## rhombohedral Sn₂Te₂Se (R-3m, #166), isolated sheet, 2 layers thick
r2SCAN+rVV10 results
remark: doubtful: the k-mesh, or the interpolation on it, may be too coarse
electronic density of states near the Fermi level (within about 0.2 eV): 0.423 states/eV per atom

## tetragonal WTa₃HfC₅ (I4mm, #107)
hybrid DFT (HSE06) results
electronic density of states near the Fermi level (within about 0.2 eV): 0.272 states/eV per atom

## LaIrIn2 (Cmcm), (010) surface, 15.3 Å film
hybrid DFT (HSE06) results
electronic density of states near the Fermi level (within about 0.2 eV): 0.440 states/eV per atom

## scandium monogermanide (ScGe), (001) thin film, thickness ~10 Å, Y replacing the outermost Sc atoms
DFT (LDA) results
electronic density of states near the Fermi level (within about 0.2 eV): 0.707 states/eV per atom

## Ru3RhAl4 (P4/mmm), (110) surface, 10.5 Å film
r2SCAN+SOC results
electronic density of states near the Fermi level (within about 0.2 eV): 0.725 states/eV per atom

## (1 1 0)-oriented tetragonal Cu₂RuHf₃ surface (P4/mmm, #123), 9.1 Å slab
DFT (PBEsol) results
electronic density of states near the Fermi level (within about 0.2 eV): 0.823 states/eV per atom

## Mn₆MoTi₅, (001) thin film, parent-cubic {110} orientation, thickness of about 12 Å, with replacement of the outermost titanium by hafnium
DFT (r2SCAN) results
remark: doubtful
electronic density of states near the Fermi level (within about 0.2 eV): 0.579 states/eV per atom
spin polarisation of the electronic states near the Fermi level: -48.84 %
largest local magnetic moment (spin contribution): 2.752 μB

## (1 1 0)-oriented tetragonal Ga₂AuPtLa surface (P4/nmm, #129), 6.6 Å slab
hybrid DFT (HSE06) results
electronic density of states near the Fermi level (within about 0.2 eV): 0.509 states/eV per atom

## (0 0 1)-oriented orthorhombic Pt₆MnTi₅ surface (Immm, #71), 17.6 Å slab
DFT (PBEsol) results
electronic density of states near the Fermi level (within about 0.2 eV): 1.023 states/eV per atom
spin polarisation of the electronic states near the Fermi level: -0.17 %
largest local magnetic moment (spin contribution): 2.576 μB

## (0 0 1)-oriented monoclinic Ta₂Y₂C₃ surface (C2/m, #12), 5.4 Å slab
HSE12s results
electronic density of states near the Fermi level (within about 0.2 eV): 0.517 states/eV per atom

## (10-10)-oriented hexagonal AgGdMg surface (P-62m, #189), 6.6 Å slab
PBEsol+SOC results
remark: not the ground state; doubtful: the cell's symmetry or starting geometry may have kept it from a lower structure
electronic density of states near the Fermi level (within about 0.2 eV): 2.613 states/eV per atom
largest local magnetic moment (spin contribution): 6.875 μB
largest absolute orbital contribution to an atom's magnetic moment: 0.367 μB

## (1 0 0)-oriented orthorhombic Ag₂FeLa₅ surface (Pbam, #55), 9.1 Å slab
DFT (LDA) results
electronic density of states near the Fermi level (within about 0.2 eV): 1.089 states/eV per atom

## (1 0 1)-oriented tetragonal PdSr₂ surface (I4/mcm, #140), 12.7 Å slab
r2SCAN+SOC results
electronic density of states near the Fermi level (within about 0.2 eV): 0.545 states/eV per atom

## monoclinic ZnNiRh₄ (C2/m, #12)
hybrid DFT (HSE06) results
electronic density of states near the Fermi level (within about 0.2 eV): 0.823 states/eV per atom

## (1 1 0)-oriented tetragonal CuTiHf surface (I4mm, #107), 8.6 Å slab
DFT (PBEsol) results
electronic density of states near the Fermi level (within about 0.2 eV): 1.330 states/eV per atom

## hexagonal ZnSrSi (P6₃/mmc, #194)
optB86b-vdW results
electronic density of states near the Fermi level (within about 0.2 eV): 0.238 states/eV per atom

## (1 0 0)-oriented tetragonal AgTiZr surface (I4mm, #107), 9.3 Å slab
r2SCAN+SOC results
electronic density of states near the Fermi level (within about 0.2 eV): 1.058 states/eV per atom

## YNiCu, (110) film, about 9 Å thick (on the ordered crystal's own axes)
hybrid DFT (HSE06) results
electronic density of states near the Fermi level (within about 0.2 eV): 0.419 states/eV per atom

## (0 0 1)-oriented monoclinic Pd₈NbTi₂ surface (C2/m, #12), 12.0 Å slab
DFT (PBEsol) results
electronic density of states near the Fermi level (within about 0.2 eV): 0.606 states/eV per atom

## (10-10)-oriented trigonal InY₃Mg₂ surface (P-3m1, #164), 9.1 Å slab
rev-vdW-DF2 results
electronic density of states near the Fermi level (within about 0.2 eV): 1.229 states/eV per atom

## Ag4TeSe5 (I4/m), (110) surface, 18.5 Å film
hybrid DFT (HSE06) results
electronic density of states near the Fermi level (within about 0.2 eV): 0.428 states/eV per atom

## (1 0 1)-oriented tetragonal CuCo₄Sc₅ surface (P4/mmm, #123), 12.0 Å slab
DFT (LDA) results
electronic density of states near the Fermi level (within about 0.2 eV): 0.797 states/eV per atom

## SnInRh₂, (100) thin film, parent-cubic {110} orientation, thickness of about 9 Å, with replacement of the outermost indium by magnesium
DFT (r2SCAN) results
electronic density of states near the Fermi level (within about 0.2 eV): 0.625 states/eV per atom

## tetragonal Co₄Ir₅ (I4/mmm, #139)
SOGGA results
remark: not the ground state
electronic density of states near the Fermi level (within about 0.2 eV): 1.408 states/eV per atom
spin polarisation of the electronic states near the Fermi level: -3.13 %
largest local magnetic moment (spin contribution): 1.470 μB

## rhombohedral Sn₂Pd₄YMg (R-3m, #166)
optPBE-vdW results
electronic density of states near the Fermi level (within about 0.2 eV): 0.407 states/eV per atom

## (10-11)-oriented rhombohedral GaGeSb surface (R-3m, #166), 14.5 Å slab
r2SCAN+D3(BJ)+SOC results
electronic density of states near the Fermi level (within about 0.2 eV): 0.277 states/eV per atom

## Ti4AlSnC2 (P-6m2), (11-20) surface, 7.7 Å film
hybrid DFT (HSE06) results
electronic density of states near the Fermi level (within about 0.2 eV): 0.434 states/eV per atom

## Sc2Co2Zn (Immm), (100) surface, 5.9 Å film
DFT (PBEsol) results
electronic density of states near the Fermi level (within about 0.2 eV): 0.890 states/eV per atom

## hexagonal InMo₄GeC₂ (P-6m2, #187)
DFT (r2SCAN) results
electronic density of states near the Fermi level (within about 0.2 eV): 0.508 states/eV per atom

## BaCaZn (P4/nmm), (110) surface, 5.4 Å film
r2SCAN+SOC results
electronic density of states near the Fermi level (within about 0.2 eV): 1.044 states/eV per atom

## (0 0 1)-oriented monoclinic Ga₂Zn₃Ag₂ surface (C2/m, #12), 13.0 Å slab
r2SCAN+SOC results
electronic density of states near the Fermi level (within about 0.2 eV): 0.246 states/eV per atom

## PtRu₂Sc₃, (101) thin film, ~12 Å slab cut parallel to the {310} planes of the cubic parent structure
hybrid DFT (HSE06) results
electronic density of states near the Fermi level (within about 0.2 eV): 0.334 states/eV per atom